DFT results

DFT-PBEsol gives NbPt3 [P21/m] (r2SCAN structure, axes a < b < c) a ρλ product (constant mean free path, from the direction-averaged conductivity) of 23.8 ×10⁻¹⁶ Ω m².